{"formula": "CdZnGe2As4", "sg": "I-4", "xc": "r²SCAN", "shear modulus (Hill average) [GPa]": 37.13, "Young's modulus (Hill average) [GPa]": 93.88, "elastic constant C11 [GPa]": 101.1, "elastic constant C12 [GPa]": 48.39, "elastic constant C13 [GPa]": 50.33, "elastic constant C33 [GPa]": 96.84}
{"formula": "stannite Cu2HgSnSe4", "case": "Pt on the Sn site (Pt_Sn), sublattice concentration 1/4", "xc": "r2SCAN-L", "substitution energy [eV]": 1.5}
{"formula": "FePd2O6", "case": "neutral Pd-on-Fe antisite in a sheet, 36-atom cell", "xc": "LDA", "remark": "doubtful", "electron affinity [eV]": 7.3}
{"formula": "rhombohedral Mg2Cd3S4Se(11-20) surface", "sg": "R3m, rhombohedral", "case": "6.2 Å thick film", "xc": "HSE06", "ionization potential [eV]": 6.5}